Calculated properties

Q: What does rev-vdW-DF2 give for NH2 adsorption on the pristine TiN(111) slab with Ti termination (adsorbed without dissociation, 1.08/nm²)?
A: The shortest bond from adsorbate N to surface Ti is 2.17 angstrom.